First-principles data

r²SCAN+rVV10 predicts that rock-salt InTe(111) on rhombohedral Bi$_{3}$Se$_{4}$(0001) has a W$_{sep}$ of 0.565 J/m2, a shortest interfacial contact distance of 3.08 Å and a work function of InTe minus that of Bi$_{3}$Se$_{4}$ of -0.682 eV.
r²SCAN+rVV10 gives cubic GaAs(100) on tetragonal Pb$_{2}$ZrTiO$_{6}$(110) [perovskite (100)] a W$_{sep}$ of 1.22 J/m2, a shortest interfacial contact distance of 1.88 Å and an interface dipole Δ of 1.07 eV.
r²SCAN+rVV10 predicts that Fm-3m LaP(100) on F-43m GaAs(110) has a W$_{sep}$ of 0.630 J/m2, a shortest interfacial contact distance of 2.38 Å and an interface dipole Δ of -0.758 eV.
r²SCAN+rVV10 gives TaN(11-20) (P-6m2) on orthorhombic Bi$_{2}$TeO$_{5}$(100) (remark: this method failed a lab check: work of separation) a W$_{sep}$ of 3.00 J/m2.
r²SCAN+rVV10 predicts that Mn5Si3-type Y$_{5}$Si$_{3}$(0001) on fcc Au(110), lattice match 2 has a W$_{sep}$ of 3.82 J/m2, a shortest interfacial contact distance of 2.40 Å and a work function of Y$_{5}$Si$_{3}$ minus that of Au of -2.61 eV.
r²SCAN+rVV10 predicts that C49 ZrSi$_{2}$(001) on hexagonal CaP(10-10) (remark: this method failed a lab check: work of separation) has a W$_{sep}$ of 1.76 J/m2.
r²SCAN+rVV10 gives tetragonal VNi$_{3}$(101) on cubic AlAs(110), lattice match 2 (remark: this method failed a lab check: work of separation) a W$_{sep}$ of 3.40 J/m2.
r²SCAN+rVV10 predicts that I4/mmm In(101) on P63/mmc RhTe(10-10), fit 2 has a W$_{sep}$ of 1.29 J/m2, a shortest interfacial contact distance of 2.68 Å and a work function of In minus that of RhTe of -0.787 eV.
r²SCAN+rVV10 predicts that tetragonal TaO$_{2}$(100) on orthorhombic CaTiO$_{3}$(001) (remark: this method failed a lab check: work of separation) has a W$_{sep}$ of 1.77 J/m2.
r²SCAN+rVV10 gives Im-3m Cr(111) on P4/mbm YB4(100) a W$_{sep}$ of 3.39 J/m2, a shortest interfacial contact distance of 2.10 Å and a work function of Cr minus that of YB$_{4}$ of -0.115 eV.
r²SCAN+rVV10 predicts that P-3m1 ZrS2(0001) on Fd-3m Si(110), fit 4 has a W$_{sep}$ of 0.643 J/m2, a shortest interfacial contact distance of 2.18 Å and an interface dipole Δ of 1.06 eV.
r²SCAN+rVV10 gives Fm-3m NbN(100) on R-3m AgScO2(01-12) (remark: this method failed a lab check: work of separation) a W$_{sep}$ of 2.28 J/m2.